Computed values

Formula; System; Method; Remark; Result
Ce-doped Pca21 HfO2, 6.25% of cation sites, with (010)-layered dopants occupying adjacent cation planes in sequence; stress-free Hf30Ce2O64 cell, monodomain, 1 = long axis, 3 = polarization direction with fluorite as the nonpolar reference; r²SCAN; not checked against measurements; "piezoelectric strain constant d33 -2.0 pm/V; piezoelectric strain constant d31 -3.6 pm/V; piezoelectric strain constant d32 -1.7 pm/V; piezoelectric strain constant d15 -3.0 pm/V; piezoelectric strain constant d24 6.6 pm/V; d33,f of a substrate-clamped film along the c axis -3.62 pm/V"
wurtzite ZnO with uncompensated vacancies on 6.25% of the O sites; stress-free, Zn48O45 cell, single domain; HSE06; "not checked against measurements; may be wrong, to judge by measurements"; "piezoelectric strain constant d33 8.5 pm/V; piezoelectric strain constant d31 -4.0 pm/V; piezoelectric strain constant d15 -7.4 pm/V; d33,f of a substrate-clamped film along the c axis 5.02 pm/V"
Pca2₁ Hf0.5Zr0.5O2 with Sc on 6.25% and W on 3.12% of the cation sites; zero stress, single Zr15Hf14Sc2WO64 SQS, single domain, axis 1 ∥ long axis, axis 3 ∥ P (fluorite reference); HSE06; not checked against measurements; "piezoelectric strain constant d33 -1.8 pm/V; piezoelectric strain constant d31 -6.1 pm/V; piezoelectric strain constant d32 -1.9 pm/V; piezoelectric strain constant d15 -4.9 pm/V; piezoelectric strain constant d24 6.0 pm/V; d33,f of a substrate-clamped film along the c axis -3.77 pm/V"
Hf-doped wurtzite Al0.75Sc0.25N with Hf on 6.25% of cation sites and charge-compensating vacancies on 2.08% of cation sites; zero stress, single Al32Sc12Hf3N48 SQS, monodomain state; HSE06; the same calculation in r2SCAN+rVV10 missed its lab check; "piezoelectric strain constant d33 21.8 pm/V; piezoelectric strain constant d31 -7.5 pm/V; piezoelectric strain constant d15 -1.9 pm/V; d33,f of a substrate-clamped film along the c axis 12.90 pm/V"
wurtzite Al0.67Sc0.33N with Ca on 12.5% of the cation sites and compensating vacancies on 4.17% of the N sites; stress-free, one quasi-random Al26Sc16Ca6N46 cell, single domain; HSE06; "the same calculation in r2SCAN+rVV10 missed its lab check; linear only in small strains"; "piezoelectric strain constant d33 46.6 pm/V; piezoelectric strain constant d31 -16.3 pm/V; piezoelectric strain constant d15 -2.8 pm/V; d33,f of a substrate-clamped film along the c axis 20.88 pm/V"
polar orthorhombic (Pca21) Hf0.5Zr0.5O2 with Sc on 6.25% of the cation sites and compensating vacancies on 1.56% of the O sites; stress-free, one quasi-random Hf15Zr15Sc2O63 cell, single domain, axis 1 the long one and 3 along the polarization as counted from fluorite; PBEsol; not checked against measurements; "piezoelectric strain constant d33 -1.9 pm/V; piezoelectric strain constant d31 -1.9 pm/V; piezoelectric strain constant d32 -2.4 pm/V; piezoelectric strain constant d15 -2.5 pm/V; piezoelectric strain constant d24 8.8 pm/V; d33,f of a substrate-clamped film along the c axis -3.34 pm/V"
wurtzite AlN with Mg on 16.7% of the cation sites and Si on 16.7% of the cation sites; stress-free, one quasi-random Al32Mg8Si8N48 cell, single domain; LDA; the same calculation in r2SCAN+rVV10 missed its lab check; "piezoelectric strain constant d33 6.5 pm/V; piezoelectric strain constant d31 -2.7 pm/V; piezoelectric strain constant d15 -3.3 pm/V; d33,f of a substrate-clamped film along the c axis 4.71 pm/V"
wurtzite Al0.67Sc0.33N with 12.5% Gd on the cation sublattice; zero stress, single Al26Sc16Gd6N48 SQS, monodomain state; PBEsol; the same calculation in r2SCAN+rVV10 missed its lab check; "piezoelectric strain constant d33 36.9 pm/V; piezoelectric strain constant d31 -13.9 pm/V; piezoelectric strain constant d15 -3.0 pm/V; d33,f of a substrate-clamped film along the c axis 16.35 pm/V"
polar orthorhombic (Pca21) Hf0.5Zr0.5O2 with La on 12.5% of the cation sites and Nb on 12.5% of the cation sites; stress-free, one quasi-random Hf12Zr12La4Nb4O64 cell, single domain, axis 1 the long one and 3 along the polarization as counted from fluorite; r2SCAN+rVV10; "not checked against measurements; uncertain, as one strain is very soft; linear only in small strains"; "piezoelectric strain constant d33 -11.8 pm/V; piezoelectric strain constant d31 -18.0 pm/V; piezoelectric strain constant d32 0.5 pm/V; piezoelectric strain constant d15 -5.7 pm/V; piezoelectric strain constant d24 12.8 pm/V"
Pca2₁ HfO2 with 9.38% Be on cation sites, compensated by vacancies on 4.69% of O sites; zero stress, single Hf29Be3O61 SQS, single domain, axis 1 ∥ long axis, axis 3 ∥ P (fluorite reference); r²SCAN; "not checked against measurements; the polar phase is strongly distorted; a more distorted form of the stress-free polar phase is lower"; "piezoelectric strain constant d33 -1.0 pm/V; piezoelectric strain constant d31 -2.4 pm/V; piezoelectric strain constant d32 -1.7 pm/V; piezoelectric strain constant d15 -0.7 pm/V; piezoelectric strain constant d24 8.5 pm/V; d33,f of a substrate-clamped film along the c axis -2.13 pm/V"
Pca2₁ HfO2 with 6.25% La on cation sites, compensated by vacancies on 1.56% of O sites; zero stress, single Hf30La2O63 SQS, single domain, axis 1 ∥ long axis, axis 3 ∥ P (fluorite reference); r2SCAN+rVV10; not checked against measurements; "piezoelectric strain constant d33 -2.3 pm/V; piezoelectric strain constant d31 -2.8 pm/V; piezoelectric strain constant d32 -2.2 pm/V; piezoelectric strain constant d15 -3.5 pm/V; piezoelectric strain constant d24 6.3 pm/V; d33,f of a substrate-clamped film along the c axis -3.93 pm/V"
wurtzite Ga0.75Sc0.25N with 8.33% Lu on the cation sublattice; zero stress, single Ga32Sc12Lu4N48 SQS, monodomain state; r2SCAN+rVV10; this method missed its lab check; "piezoelectric strain constant d33 14.3 pm/V; piezoelectric strain constant d31 -5.5 pm/V; piezoelectric strain constant d15 -3.5 pm/V; d33,f of a substrate-clamped film along the c axis 8.36 pm/V"
wurtzite Ga0.75Sc0.25N with 12.5% B on the cation sublattice; zero stress, single Ga30Sc12B6N48 SQS, monodomain state; PBEsol; the same calculation in r2SCAN+rVV10 missed its lab check; "piezoelectric strain constant d33 14.2 pm/V; piezoelectric strain constant d31 -5.3 pm/V; piezoelectric strain constant d15 -2.3 pm/V; d33,f of a substrate-clamped film along the c axis 8.95 pm/V"
wurtzite-structure AlN containing 12.5 at.% beryllium and 12.5 at.% silicon relative to total cations; zero stress, single Al36Be6Si6N48 SQS, monodomain state; LDA; the same calculation in r2SCAN+rVV10 missed its lab check; "piezoelectric strain constant d33 5.4 pm/V; piezoelectric strain constant d31 -2.2 pm/V; piezoelectric strain constant d15 -2.7 pm/V; d33,f of a substrate-clamped film along the c axis 4.04 pm/V"
cation–anion codoped Pca2₁ ZrO2 (Al on 6.25% of cation sites, F on 3.12% of anion sites); zero stress, single Zr30Al2O62F2 SQS, single domain, axis 1 ∥ long axis, axis 3 ∥ P (fluorite reference); r²SCAN; not checked against measurements; "piezoelectric strain constant d33 -1.9 pm/V; piezoelectric strain constant d31 -6.4 pm/V; piezoelectric strain constant d32 -2.5 pm/V; piezoelectric strain constant d15 -9.0 pm/V; piezoelectric strain constant d24 10.4 pm/V; d33,f of a substrate-clamped film along the c axis -4.16 pm/V"
wurtzite-type Al0.75Sc0.25N containing 8.33 at.% substitutional phosphorus on an anion basis; zero stress, single Al36Sc12P4N44 SQS, monodomain state; HSE06; the same calculation in r2SCAN+rVV10 missed its lab check; "piezoelectric strain constant d33 13.0 pm/V; piezoelectric strain constant d31 -4.4 pm/V; piezoelectric strain constant d15 -2.1 pm/V; d33,f of a substrate-clamped film along the c axis 8.96 pm/V"
Pca2₁ HfO2 with Lu on 6.25% and Nb on 6.25% of the cation sites; zero stress, single Hf28Lu2Nb2O64 SQS, single domain, axis 1 ∥ long axis, axis 3 ∥ P (fluorite reference); r2SCAN+rVV10; not checked against measurements; "piezoelectric strain constant d33 -2.0 pm/V; piezoelectric strain constant d31 -3.0 pm/V; piezoelectric strain constant d32 -1.9 pm/V; piezoelectric strain constant d15 -2.5 pm/V; piezoelectric strain constant d24 7.2 pm/V; d33,f of a substrate-clamped film along the c axis -3.54 pm/V"
wurtzite-structure AlN containing 8.33 at.% magnesium and 4.17 at.% tantalum relative to total cations; zero stress, single Al42Mg4Ta2N48 SQS, monodomain state; PBEsol; the same calculation in r2SCAN+rVV10 missed its lab check; "piezoelectric strain constant d33 8.4 pm/V; piezoelectric strain constant d31 -3.3 pm/V; piezoelectric strain constant d15 -3.1 pm/V; d33,f of a substrate-clamped film along the c axis 5.96 pm/V"
wurtzite AlN:Sc with 25% cation substitution and Sc columns running along the c axis; no applied stress or strain, Al36Sc12N48 cell, mono-domain; r²SCAN; -; "piezoelectric strain constant d33 12.5 pm/V; piezoelectric strain constant d31 -4.7 pm/V; piezoelectric strain constant d15 -2.5 pm/V; d33,f of a substrate-clamped film along the c axis 8.12 pm/V"
wurtzite-structure GaN containing 12.5 at.% zinc and 12.5 at.% tin relative to total cations; zero stress, single Ga36Zn6Sn6N48 SQS, monodomain state; r2SCAN+rVV10; this method missed its lab check; "piezoelectric strain constant d33 3.7 pm/V; piezoelectric strain constant d31 -1.9 pm/V; piezoelectric strain constant d15 -4.0 pm/V; d33,f of a substrate-clamped film along the c axis 2.66 pm/V"
wurtzite-structure AlN containing 8.33 at.% calcium and 8.33 at.% titanium relative to total cations; zero stress, single Al40Ca4Ti4N48 SQS, monodomain state; LDA; the same calculation in r2SCAN+rVV10 missed its lab check; "piezoelectric strain constant d33 10.0 pm/V; piezoelectric strain constant d31 -3.9 pm/V; piezoelectric strain constant d15 -3.7 pm/V; d33,f of a substrate-clamped film along the c axis 6.59 pm/V"
Pca2₁ HfO2 with 6.25% Lu on cation sites, compensated by vacancies on 1.56% of O sites; zero stress, single Hf30Lu2O63 SQS, single domain, axis 1 ∥ long axis, axis 3 ∥ P (fluorite reference); HSE06; not checked against measurements; "piezoelectric strain constant d33 -1.5 pm/V; piezoelectric strain constant d31 -3.3 pm/V; piezoelectric strain constant d32 -1.6 pm/V; piezoelectric strain constant d15 -3.2 pm/V; piezoelectric strain constant d24 5.6 pm/V; d33,f of a substrate-clamped film along the c axis -2.86 pm/V"
wurtzite-structure AlN containing 4.17 at.% zinc and 2.08 at.% tantalum relative to total cations; zero stress, single Al45Zn2TaN48 SQS, monodomain state; HSE06; the same calculation in r2SCAN+rVV10 missed its lab check; "piezoelectric strain constant d33 5.8 pm/V; piezoelectric strain constant d31 -2.4 pm/V; piezoelectric strain constant d15 -2.7 pm/V; d33,f of a substrate-clamped film along the c axis 4.38 pm/V"
wurtzite-structure AlN containing 25 at.% strontium and 25 at.% zirconium relative to total cations; zero stress, single Al24Sr12Zr12N48 SQS, monodomain state; HSE06; the same calculation in r2SCAN+rVV10 missed its lab check; "piezoelectric strain constant d33 25.7 pm/V; piezoelectric strain constant d31 -9.1 pm/V; piezoelectric strain constant d15 -5.0 pm/V; d33,f of a substrate-clamped film along the c axis 13.24 pm/V"